Simulation summary

Compound	System	Method	Remark	Result
the aqueous oxidation of the Si-Ge bond of Si(GeH3)2(OH)-GeH3 (a cluster model of SiGe) by H2O2 with HF	3 further explicit waters, etchant at 1 mol/L, its parts already together, multistep oxidation	r2SCAN-D4/SMD//B3LYP-D4	this method missed its lab check; the change with temperature is unreliable; a structure keeps a stray imaginary mode; ωB97M-V's barriers for Ge and SiGe are far above those from measured etch rates	log10 of the per-bond transition state theory rate in s⁻¹ at 80 °C with 1 M preformed etchant complex -0.3
a-SiO2 (1 OH per 6 Si, Si36O75H6 supercell)	reaction Si-OH + H2S → Si-SH + H2O of one molecule with one Si-OH bond, cleavage of one 1.61 Å bond chosen for a low-lying transition state, between an attacked Si bonded to 4 O and a leaving O bonded to 1 H and 1 Si with a bond angle of 125°	rev-vdW-DF2 on r2SCAN+rVV10 geometries	barely checked against measurements; the glass is a bond-switching model; probably about 0.2 eV too low, to judge by coupled cluster on molecules; the highest of 2 saddles	barrier height ΔE‡ relative to the infinitely separated molecule and glass 1.20 eV; E_a (from the molecule's lowest state next to the bond) 1.53 eV